Simulation summary

Ba1 Cu2 F8 Rh1 in C2/m / DFT-r2SCAN (remark: elastically unstable) / elastic constant C11: 64.5 GPa / elastic constant C12: 30.3 GPa / elastic constant C13: 32.0 GPa / elastic constant C22: 43.5 GPa / elastic constant C23: 22.1 GPa / elastic constant C33: 84.2 GPa
Mn1 O4 Sn1 in Cmmm / r²SCAN+U / elastic constant C44: 102 GPa / elastic constant C55: 143 GPa / elastic constant C66: 38.9 GPa